Simulation summary

With PBEsol, we obtain for rhodium (space group Fm-3m, no. 225) ([111] tensile deformation with full transverse and shear relaxation) (remark: past the first instability in r2SCAN) a σ_true at 10% tensile strain of 34.6 GPa, a σ_true at 12.5% tensile strain of 38.4 GPa, a σ_true at 15% tensile strain of 40.8 GPa, a σ_true at 17.5% tensile strain of 42.3 GPa, a σ_true at 20% tensile strain of 43.0 GPa and a σ_true at 22.5% tensile strain of 42.9 GPa. Calculations on ordered Sc-for-Al substitution (1 per 8 Al sites) in aluminum nitride (space group P6₃mc, no. 186) (B4 parent lattice, cell formula Al₇ScN₈, cell symmetry P3m1, total charge 0, tensile axis [0001], uniaxial stress conditions) with RPBE yield a σ_true at 1% tensile strain of 2.50 GPa, a σ_true at 2.5% tensile strain of 6.43 GPa, a σ_true at 5% tensile strain of 13.1 GPa, a σ_true at 7.5% tensile strain of 19.5 GPa, a σ_true at 10% tensile strain of 25.1 GPa and a σ_true at 12.5% tensile strain of 29.1 GPa. With RPBE, we obtain for strontium titanate (space group Pm-3m, no. 221) (cubic perovskite structure, in tension along [110], other stresses relaxed) (remark: in r2SCAN the structure is unstable, or nearly so, even before it's strained) a σ_true at 45% tensile strain of 45.8 GPa, a σ_true at 47.5% tensile strain of 45.1 GPa and a σ_true at 50% tensile strain of 44.3 GPa. Calculations on iridium oxide (space group P4₂/mnm, no. 136) (rutile-type structure, in tension along [100], other stresses relaxed) with r²SCAN (remark: run without spin, though a magnetic state lies lower at the highest stress) yield a σ_true at 1% tensile strain of 1.08 GPa, a σ_true at 2.5% tensile strain of 2.79 GPa, a σ_true at 5% tensile strain of 5.98 GPa, a σ_true at 7.5% tensile strain of 9.74 GPa, a σ_true at 10% tensile strain of 14.0 GPa and a σ_true at 12.5% tensile strain of 19.0 GPa. Calculations on platinum dialuminide (space group Fm-3m, no. 225) (CaF2-type, under uniaxial tensile stress along [111]) with r²SCAN (remark: past the first instability in r2SCAN) yield a σ_true at 17.5% tensile strain of 15.2 GPa, a σ_true at 20% tensile strain of 15.9 GPa, a σ_true at 22.5% tensile strain of 16.7 GPa, a σ_true at 25% tensile strain of 17.6 GPa, a σ_true at 27.5% tensile strain of 18.3 GPa and a σ_true at 30% tensile strain of 18.5 GPa. Calculations on CoSi2 (space group Fm-3m) (fluorite-type structure, under a constant hydrostatic pressure of 8 GPa, in tension along [100], other stresses relaxed, stress and strain counted from the hydrostatic state) with r²SCAN (remark: run without spin, though a magnetic state lies lower at the highest stress; past the first instability in r2SCAN) yield a σ_true at 60% tensile strain of 51.2 GPa, a σ_true at 62.5% tensile strain of 51.1 GPa, a σ_true at 65% tensile strain of 50.9 GPa, a σ_true at 67.5% tensile strain of 50.5 GPa and a σ_true at 70% tensile strain of 50.0 GPa. With RPBE, we obtain for copper (space group Fm-3m, no. 225) ([100] tensile test under a steady hydrostatic tensile preload of 2 GPa, otherwise free to deform, stress and strain zeroed after preloading) (remark: past the first instability in r2SCAN) a σ_true at 27.5% tensile strain of 18.6 GPa, a σ_true at 30% tensile strain of 19.2 GPa, a σ_true at 32.5% tensile strain of 19.5 GPa, a σ_true at 35% tensile strain of 19.6 GPa, a σ_true at 37.5% tensile strain of 19.5 GPa and a σ_true at 40% tensile strain of 19.2 GPa. Calculations on titanium nitride (space group Fm-3m, no. 225) (uniaxial tension along [100] superimposed on a constant hydrostatic pressure of 4 GPa, other stress components relaxed, stress and strain relative to the hydrostatic state) with PBEsol (remark: past the first instability in r2SCAN) yield a σ_true at 10% tensile strain of 36.2 GPa, a σ_true at 12.5% tensile strain of 38.4 GPa, a σ_true at 15% tensile strain of 38.8 GPa, a σ_true at 17.5% tensile strain of 38.1 GPa and a σ_true at 20% tensile strain of 36.8 GPa. Calculations on indium phosphide (space group F-43m, no. 216) ([100] tensile deformation with full transverse and shear relaxation) with PBEsol yield a σ_true at 15% tensile strain of 10.5 GPa, a σ_true at 17.5% tensile strain of 12.3 GPa, a σ_true at 20% tensile strain of 13.9 GPa, a σ_true at 22.5% tensile strain of 15.4 GPa, a σ_true at 25% tensile strain of 16.5 GPa and a σ_true at 27.5% tensile strain of 17.3 GPa. With PBEsol, we obtain for gallium oxide (space group C2/m, no. 12) (β-Ga2O3 structure, b < c < a, β = 104°, uniaxial strain perpendicular to (001), in-plane lattice parameters fixed) a σ_true at 1.2% tensile strain of 3.81 GPa, a σ_true at 3% tensile strain of 9.28 GPa, a σ_true at 6% tensile strain of 17.5 GPa and a σ_true at 9% tensile strain of 24.4 GPa. With r²SCAN, we obtain for ordered Sn-for-C substitution (1 per 16 C sites) in carbon (space group Fd-3m, no. 227) (neutral C₁₅Sn supercell, space group F-43m, uniaxial tension along [111], all other stress components relaxed) a σ_true at 6.2% tensile strain of 15.6 GPa and a σ_true at 7.5% tensile strain of 12.5 GPa. With RPBE, we obtain for iridium (space group Fm-3m, no. 225) (under uniaxial strain perpendicular to (100), in-plane lattice parameters fixed) (remark: past the first instability in r2SCAN) a σ_true at 12% tensile strain of 43.6 GPa, a σ_true at 15% tensile strain of 48.0 GPa, a σ_true at 18% tensile strain of 50.5 GPa, a σ_true at 21% tensile strain of 51.5 GPa, a σ_true at 24% tensile strain of 51.4 GPa and a σ_true at 27% tensile strain of 50.6 GPa. Calculations on ruthenium aluminide (space group Pm-3m, no. 221) (uniaxial tension along [111] superimposed on a constant hydrostatic pressure of 8 GPa, other stress components relaxed, stress and strain relative to the hydrostatic state) with PBEsol (remark: past the first instability in r2SCAN) yield a σ_true at 15% tensile strain of 27.7 GPa, a σ_true at 17.5% tensile strain of 28.2 GPa, a σ_true at 20% tensile strain of 28.0 GPa, a σ_true at 22.5% tensile strain of 27.8 GPa, a σ_true at 25% tensile strain of 28.0 GPa and a σ_true at 27.5% tensile strain of 28.0 GPa. With PBEsol, we obtain for silica (space group P3₁21, no. 152) (alpha-quartz form, [2-1-10] tensile test, cell otherwise relaxed) a σ_true at 1% tensile strain of 0.70 GPa, a σ_true at 2.5% tensile strain of 1.73 GPa, a σ_true at 5% tensile strain of 3.86 GPa, a σ_true at 7.5% tensile strain of 6.62 GPa, a σ_true at 10% tensile strain of 9.88 GPa and a σ_true at 12.5% tensile strain of 13.4 GPa. Calculations on ordered Si-for-Ge substitution (1 per 8 Ge sites) in germanium (space group Fd-3m, no. 227) (neutral Ge₇Si supercell, space group P-43m, uniaxial tension along [111], all other stress components relaxed) with r²SCAN yield a σ_true at 15% tensile strain of 15.0 GPa, a σ_true at 17.5% tensile strain of 15.4 GPa, a σ_true at 20% tensile strain of 15.1 GPa and a σ_true at 22.5% tensile strain of 13.8 GPa. Calculations on tungsten carbide (space group P-6m2, no. 187) (WC-type, uniaxial tension along [10-10], other stress components relaxed) with PBEsol yield a σ_true at 15% tensile strain of 68.4 GPa, a σ_true at 17.5% tensile strain of 74.0 GPa, a σ_true at 20% tensile strain of 77.7 GPa, a σ_true at 22.5% tensile strain of 79.3 GPa, a σ_true at 25% tensile strain of 79.3 GPa and a σ_true at 27.5% tensile strain of 77.0 GPa. With RPBE, we obtain for ordered B-for-Si substitution (1 per 32 Si sites) in silicon (space group Fd-3m, no. 227) (neutral Si₃₁B supercell, space group I-43m, uniaxial tension along [111], all other stress components relaxed) a σ_true at 1% tensile strain of 1.60 GPa, a σ_true at 2.5% tensile strain of 3.98 GPa, a σ_true at 5% tensile strain of 7.77 GPa, a σ_true at 7.5% tensile strain of 11.3 GPa, a σ_true at 10% tensile strain of 14.3 GPa and a σ_true at 12.5% tensile strain of 16.7 GPa. With PBEsol, we obtain for nickel monoaluminide (space group Pm-3m, no. 221) (uniaxial tension along [100] superimposed on a constant hydrostatic pressure of 4 GPa, other stress components relaxed, stress and strain relative to the hydrostatic state) a σ_true at 1% tensile strain of 1.10 GPa, a σ_true at 2.5% tensile strain of 2.50 GPa, a σ_true at 5% tensile strain of 4.36 GPa, a σ_true at 7.5% tensile strain of 5.87 GPa, a σ_true at 10% tensile strain of 7.26 GPa and a σ_true at 12.5% tensile strain of 8.47 GPa. With r²SCAN, we obtain for boron arsenide (space group F-43m, no. 216) ([110] tensile deformation with full transverse and shear relaxation) a σ_true at 30% tensile strain of 32.4 GPa. Calculations on Al (space group Fm-3m) (in tension along [210], other stresses relaxed) with PBEsol yield a σ_true at 15% tensile strain of 5.54 GPa, a σ_true at 16.2% tensile strain of 5.46 GPa and a σ_true at 17.5% tensile strain of 5.22 GPa. Calculations on indium arsenide (space group F-43m, no. 216) ([110] tensile deformation with full transverse and shear relaxation) with PBEsol yield a σ_true at 1% tensile strain of 0.70 GPa, a σ_true at 2.5% tensile strain of 1.72 GPa, a σ_true at 5% tensile strain of 3.26 GPa, a σ_true at 7.5% tensile strain of 4.61 GPa, a σ_true at 10% tensile strain of 5.77 GPa and a σ_true at 12.5% tensile strain of 6.72 GPa. With RPBE, we obtain for gallium arsenide (space group F-43m, no. 216) ([211] tensile deformation with full transverse and shear relaxation) a σ_true at 1% tensile strain of 0.97 GPa, a σ_true at 2.5% tensile strain of 2.38 GPa, a σ_true at 5% tensile strain of 4.57 GPa, a σ_true at 7.5% tensile strain of 6.45 GPa, a σ_true at 10% tensile strain of 8.02 GPa and a σ_true at 12.5% tensile strain of 9.19 GPa. Calculations on GaN (space group P63mc) (wurtzite structure, under a constant hydrostatic pressure of 4 GPa, in tension along [0001], other stresses relaxed, stress and strain counted from the hydrostatic state) with r²SCAN yield a σ_true at 1% tensile strain of 3.71 GPa, a σ_true at 2.5% tensile strain of 9.45 GPa, a σ_true at 5% tensile strain of 18.4 GPa, a σ_true at 7.5% tensile strain of 26.5 GPa, a σ_true at 10% tensile strain of 33.4 GPa and a σ_true at 12.5% tensile strain of 38.0 GPa. With PBEsol, we obtain for Ta (space group Im-3m) (under a constant hydrostatic tension of 2 GPa, in tension along [100], other stresses relaxed, stress and strain counted from the hydrostatic state) a σ_true at 1% tensile strain of 1.51 GPa, a σ_true at 2.5% tensile strain of 3.74 GPa, a σ_true at 5% tensile strain of 7.01 GPa, a σ_true at 7.5% tensile strain of 9.49 GPa, a σ_true at 10% tensile strain of 11.8 GPa and a σ_true at 12.5% tensile strain of 13.4 GPa.